Crystal; Space group; Method; Volume [Å³ per atom]
VPdAl2; P4/mmm; r²SCAN; 14.2